Cs2Pb2ICl3Br2 in Fmmm, orthorhombic was studied in PBEsol, where its average electron effective mass equals 0.20 m_0.